First-principles data

formula & symmetry & system & functional & remark & result \\
\hline
β-PbF$_{2}$ (111) surface & - & reaction Pb* + 2 F* + Hacac(g) → Pb vacancy + PbF(acac)(g) + HF(g) at a top Pb atom (originally bonded to 7 F), 1.35 nm² cell & RPBE//r2SCAN+rVV10 & r2SCAN+rVV10 missed its lab check on which materials etch; the vacancy's form may be peculiar to r2SCAN+rVV10 & ΔE$_{overall}$ per atom removed 2.82 eV \\
amorphous SiO$_{2}$ surface with an OH density of 4.1 nm⁻² & - & reaction O-[C6H15Si]* + MoO2Cl2 → O-MoOCl2(O[C6H15Si])* at a full inhibitor layer of butyl(dimethylamino)dimethylsilane (bound by SiMe2(nBu)(NMe2) + H* → SiC6H15* + C2H7N; 2.1 per nm²), less one molecule per cell,, 1.45 nm² cell & HSE06-D3(BJ)//r2SCAN+rVV10 & not checked against measurements; an unconfirmed saddle; one patch of a glass that a learned potential made; the slab has a lower form & transition-state energy relative to the separated reactants 0.79 eV; reaction barrier from the adsorbed state 1.58 eV \\
HfO$_{2}$ in the antipolar orthorhombic phase, space group Pbca (No. 61) & - & clamped to the polar phase's (011) plane at 0% biaxial strain, in its own lowest orientation & LDA & not checked against measurements & shortest pseudocubic lattice parameter 4.951 Å; b$_{pc}$ (a$_{pc}$ ≤ b$_{pc}$ ≤ c$_{pc}$) 5.004 Å; longest pseudocubic lattice constant 5.182 Å \\
dissociation of adsorbed O$_{2}$ into 2 adsorbed O atoms on Ru(10$\bar{1}$5) at an O precoverage of 8.9 nm⁻² & - & 1.35 nm² cell & r2SCAN+rVV10//rev-vdW-DF2 & the same calculation in rev-vdW-DF2 missed its lab check on clean surfaces' barriers; the layer rearranges into a higher form than its reference, and a lower one may exist; the search may have missed a lower arrangement of the layer & transition-state energy relative to the adsorbed reactant 0.48 eV; E$_{a}$ of the reverse step, with the products adsorbed apart as the reference 2.62 eV; change in transition-state energy from the clean surface, with both energies relative to the gas 1.48 eV \\
β-trisilicon tetranitride & - & nitrogen antisite on the silicon site, in its lowest form at each charge & HSE06 & not checked against measurements & defect relaxation volume in charge state -1 at E$_{F}$ = E$_{VBM}$ 1.9 Å³; defect relaxation volume in charge state -1 at E$_{F}$ = E$_{CBM}$ -0.3 Å³; linear strain dependence of the formation energy under in-plane biaxial tension on (001), defect charge -1, Fermi level pinned at the valence band edge -40 meV/%; minimum ∂E$_{form}$/∂ε over orientations, uniaxial tension along [100] with lateral relaxation, charge state -1, Fermi level at E$_{v}$ -77 meV/%; maximum strain derivative of the defect formation energy over orientations, uniaxial tension along [100], charge state -1, Fermi level at the VBM 50 meV/% \\
bare amorphous InGaZnO4 & - & etch step *Zn + *OH + HCl(g) → *Zn-Cl + H2O(g) (HCl turning OH into H2O, with its Cl going to Zn; once the site has reacted with 1 HCl), 1.16 nm² cell & rev-vdW-DF2//r2SCAN+rVV10 & not checked against measurements; one patch of a glass that a learned potential made & reaction energy ΔE = E(separated products) − E(separated reactants) 0.39 eV \\
amorphous In-Ga-O with In:Ga = 1:5 & - & In atom (neighbours O at 2.13, 2.13, 2.18, 2.20, 2.21 and 2.64 Å; nearest metal Ga at 3.04 Å), defect-free, quenched sample 2 & r²SCAN & not checked against measurements; a learned potential made the glass & initial-state In 1s core-level shift (CLS) from the mean In binding energy in the defect-free film 0.40 eV \\
amorphous Ga$_{2}$O$_{3}$ (a-Ga$_{2}$O$_{3}$) & - & O atom (bonded to 2 Ga; to 3 Ga without the defect; 3.30 Å from the defect) at interstitial H (charge -1; as a hydroxyl; nearest metals Ga at 2.2 Å, Ga at 2.7 Å, Ga at 3.0 Å, Ga at 3.2 Å and Ga at 3.3 Å) & r²SCAN & not checked against measurements; a learned potential made the glass; metals trap two of the electrons, and in HSE06 such forms are almost never as stable as charge +1; includes a lasting rearrangement of the glass; without the cell's charged background, about 0.2 eV higher per unit of positive charge; with the core hole its sign may differ & initial-state O 1s core-level shift (CLS) from the mean O binding energy in the defect-free film -0.52 eV; initial-state O 1s core-level shift (CLS) from the same atom's binding energy in the pristine structure -0.96 eV \\
adsorbed CH$_{3}$CH(CH$_{3}$)NCHCNCH(CH$_{3}$)CH$_{3}$ on Si-terminated CoSi$_{2}$(111) & - & - & optB88-vdW//rev-vdW-DF2 & the same calculation in rev-vdW-DF2 missed its lab check & formation energy taking CH$_{4}$(g), NH$_{3}$(g) and H$_{2}$(g) as reference states 5.84 eV \\
layer of F adatoms on the (110) surface of NiAl with mixed Al-Ni termination & - & 0.94 nm² cell & rev-vdW-DF2 & not checked against measurements; the surface itself rearranges; lies above a mixture of thinner and denser layers in rev-vdW-DF2; may be far too high, as forms that rebuild the surface were set aside & E$_{f}$ per adsorbate at 14.9 nm⁻² (average, referenced to F$_{2}$(g)) -3.77 eV \\
gas-phase reaction SiH(NMe2)3 + HF → SiF(NMe2)3 + H2 & - & - & transition-state theory on r2SCAN-D4//PBE0-D3(BJ) & not checked against measurements; the barrier from the reactants' complex may be much higher & log10 of the pseudo-first-order rate constant in s⁻¹ at 100 Pa of co-reactant and 200 °C -7.4; log10 of the pseudo-first-order rate constant in s⁻¹ at 100 Pa of co-reactant and 300 °C -5.7; log10 of the pseudo-first-order rate constant in s⁻¹ at 100 Pa of co-reactant and 400 °C -4.4 \\
H-transfer step from adsorbed SiH$_{2}$F to the Ir(211) surface, SiH$_{2}$F* → SiHF* + H* & - & - & r2SCAN+rVV10//rev-vdW-DF2 & the same calculation in rev-vdW-DF2 missed its lab check; a pose with a barely broken bond is lower; the saddle is mainly another motion than the bond's breaking & transition-state energy relative to the adsorbed reactant 0.15 eV \\
CH$_{4}$ adsorbate on a substrate-free WSe$_{2}$ monolayer & - & coverage 0.66 per nm², intact & r2SCAN+rVV10 & not checked against measurements & adsorption energy (negative if bound) -0.12 eV \\
ligand substitution in aqueous medium ([Ti(OH)$_{4}$(H$_{2}$O)$_{2}$] + NH$_{2}$OH ⇄ [Ti(NH$_{2}$O)(OH)$_{3}$(H$_{2}$O)] + 2 H$_{2}$O) & - & ligand, in any protonation state: hydroxylamine & PBE0-D3(BJ)/SMD//B3LYP-D4 with 12 explicit outer waters & not checked against measurements, and ωB97M-V/SMD's mean absolute error on binding constants is 1.8 log units & log K at 25 °C 7.5 \\
c-elemental silicon & - & defect pair of a substitutional boron impurity and the vacancy, charge 0, spin 1/2, about Cs symmetry & DD-PBE0 on HSE06 geometries & - & net unpaired spin on all boron atoms combined 0.01 electrons; net unpaired spin on all silicon atoms combined 0.99 electrons \\
an O vacancy with added 2 H near the interface of amorphous Al2O3 on amorphous InGa3Zn2O8 & - & 2.6 Å into the amorphous InGa3Zn2O8 from interface 1 & TASK & one site in one model; the glass itself may hold the carrier; the passivant doesn't stay bonded at the defect; includes a wider rearrangement of the stack; an unsure charge correction; its depth differs with its charge; the same calculation in HSE06 missed its lab check & E(+4/+2) − E$_{V}$, with E$_{V}$ of amorphous InGa$_{3}$Zn$_{2}$O$_{8}$ 1.98 eV \\
wurtzite aluminium nitride & - & nitrogen antisite on the aluminum site, charge -3, spin 1/2, about C1 symmetry, nucleus: Al with 4 N at 1.83 to 1.90 Å, 3.64 Å from the atom with the most spin & DD-PBE0 on HSE06 geometries & the isotropic part lacks core polarization & ²⁷Al Fermi contact coupling A$_{iso}$ 5.00 MHz; axial hyperfine coupling constant b of ²⁷Al with A∥ = a + 2b 0.47 MHz \\
amorphous 3:1:2 indium-gallium-zinc oxide & - & O atom (bonded to 1 In and 2 Ga; 3.15 Å from the defect) at an O vacancy (charge +2; the missing O was bonded to 2 In, 1 Ga and 1 Zn; nearest metals In at 2.1 Å, In at 2.3 Å, Ga at 2.4 Å, Zn at 2.9 Å and Ga at 3.3 Å) & r²SCAN & such values missed their lab check; a learned potential made the glass; includes a lasting rearrangement of the glass & C_Q(¹⁷O) 4.62 MHz; asymmetry parameter η of the electric field gradient tensor 0.56 \\
amorphous Ga-Zn oxide (Ga:Zn = 1:2) & - & O atom (bonded to 3 Zn; to 4 Zn without the defect; 3.41 Å from the defect) at an O vacancy (charge +2; the missing O was bonded to 1 Ga and 3 Zn; nearest metals Ga at 2.1 Å, Zn at 2.2 Å, Zn at 2.4 Å, Zn at 3.1 Å and Zn at 3.1 Å) & r²SCAN & such values missed their lab check; a learned potential made the glass; the sign means little, as η is near 1 & C_Q(¹⁷O) -3.73 MHz; asymmetry parameter η of the electric field gradient tensor 0.96 \\
oxidative addition (OA) reaction between gaseous Ru(dmbd)(CO)$_{2}$ and HI that produces gaseous RuH(dmbd)I(CO)$_{2}$ & - & dmbd: 2,3-dimethylbutadiene & PW6B95-D3(BJ)//ωB97X-D3(BJ) & the same calculation in ωB97M-V missed its lab check on transition metals' reaction enthalpies; a species has a lower, rearranged form; the path may end in a higher isomer of the product & molar reaction enthalpy Δ$_{r}$H at T = 298 K -143.5 kJ/mol \\
aqueous cleavage of the Si-O bond of SiF2-O in the ring SiF2O(SiH2O)3 (a cluster model of SiO2) by HF with H3O⁺ & - & 3 further explicit waters, etchant at 1 mol/L, its parts already together, associative path & r2SCAN-D4/SMD//B3LYP-D4 & this method missed its lab check & Gibbs free energy of the reactant complex relative to the separated reactants at 25 °C 33.7 kJ/mol; Gibbs energy of activation for TS1 measured from the separated reactants (Si-F formation and H transfer, 25 °C) 52.3 kJ/mol; free-energy difference at 25 °C (first intermediate, an adduct, minus separated reactants) 39.1 kJ/mol; G$_{rel}$ of intermediate 2 (adduct, 25 °C, reference: reactants at infinite separation) 47.0 kJ/mol; free energy of adduct intermediate IM3 with respect to the isolated reactants at 25 °C 52.0 kJ/mol; Gibbs free energy of the product complex relative to the separated reactants at 25 °C 43.9 kJ/mol \\
orthorhombic Pca2_1 ZrO$_{2}$ with Ga and Sc on 6.25% and 6.25% of the cation sites and compensating V_O on 3.12% of the O sites & - & stress-free, one quasi-random Zr28Ga2Sc2O62 cell, lowest unconstrained path found for polarization reversal in 32 formula units & HSE06 on r2SCAN+rVV10 geometries & the polar phase is strongly distorted & theoretical electronic band gap (at the transition state) 4.5 eV \\
CeO2 & Fm-3m & fluorite-type structure, in tension along [110], other stresses relaxed & r²SCAN & past the first instability in r2SCAN & true stress at 15% elongation 15.7 GPa; true stress at 17.5% elongation 16.9 GPa; true stress at 20% elongation 17.8 GPa; true stress at 22.5% elongation 18.4 GPa; true stress at 25% elongation 18.8 GPa; true stress at 27.5% elongation 19.0 GPa \\
step in which adsorbed CHCHCHCHCHC and adsorbed O react to give adsorbed CCHCHCHCHC and adsorbed OH on Rh(111) & - & - & rev-vdW-DF2 & - & C-H bond length in the transition state (breaking bond) 1.43 Å; H···O distance in the TS geometry (bond making) 1.28 Å; magnitude of the imaginary vibrational wavenumber at the saddle point, slab kept rigid 1715 cm^-1; net Bader charge of the adsorbate at the transition state -1.20 e; zero-point vibrational energy correction to the forward reaction barrier -0.15 eV \\